Ag2Au2SeS in Pm by r2SCAN (remark: doubtful: the cell and its end members may not have kept one structure) -> E_mix (ref. AgAuS and AgAuSe, both P21/m) 4.574 meV atom⁻¹
Ag₄Au₄S₃Se in Cm by LDA (remark: doubtful: it includes the strain energy of another functional's geometry) -> E_mix (ref. AgAuS and AgAuSe, both P21/m) 4.892 meV atom⁻¹